First-principles data

isolated slab with 6 metal-atom layers built from bulk P21/c HfO₂ in the (1̄11) orientation, bare, doped with 1 N for O and 1 F for O per 44 Å² cell, dopants in the middle layers by r2SCAN+rVV10 (remark: not checked against measurements) -> mean number of cations bound to F 3, average F–ligand distance in the first coordination shell 2.190 Å, average Bader charge on the fluorine atoms -0.79 e, mean number of cations bound to N 4, average N–ligand distance in the first coordination shell 2.100 Å, average Bader charge on the nitrogen atoms -1.68 e